When the (100) surface plane of orthorhombic TiSnO4 (Pmn21, orthorhombic) (4.6-Å-thick slab) is calculated with PBEsol+U (remark: doubtful: it includes the strain energy of another functional's geometry), the surface energy is 2.12 J/m².